Crystal & System & Method & Remark & Result \\
\hline
amorphous In-Ga-Zn oxide (In:Ga:Zn = 1:1:2) & O vacancy holding two H (charge +2) & r2SCAN & not checked against measurements; a learned potential made the glass; without the cell's charged background, about 0.2 eV higher per unit of positive charge; with the core hole its sign may differ; some sites include a lasting rearrangement of the glass & O 1s core-level shift ΔEB in the initial-state approximation, averaged over O within 4 Å of the defect excluding hydroxyl groups and referenced to those atoms without the defect (mean value for 5 sites) 0.16 eV; initial-state O 1s core-level shift (CLS) in binding energy, averaged over non-OH O within a 4 Å radius of the defect versus the same atoms in the pristine host, lowest among 5 defect sites 0.02 eV; maximum over 5 defect sites of the mean initial-state O 1s core-level binding-energy shift of non-hydroxyl O atoms within 4 Å of the defect, relative to the same atoms without the defect 0.22 eV \\
amorphous InGaZnO4 of low density (5.53 g/cm³) & O atom (bonded to 2 Ga and 1 Zn; to 3 Ga and 1 Zn without the defect; 3.39 Å from the defect) at an O vacancy (charge +2; the missing O was bonded to 2 Ga and 1 Zn; nearest metals Ga at 1.8 Å, Zn at 2.0 Å, Ga at 2.1 Å, Ga at 3.3 Å and Ga at 3.7 Å) & r2SCAN & not checked against measurements; a learned potential made the glass; without the cell's charged background, about 0.2 eV higher per unit of positive charge; with the core hole its sign may differ & O 1s BE shift (initial state only) vs. mean O BE of the defect-free film -0.22 eV; defect-induced initial-state shift in the O 1s binding energy of the same atom 0.42 eV \\